When In2AsP (ε = −1%) is calculated with PBEsol, the energy above the binaries is 5.9 meV per atom.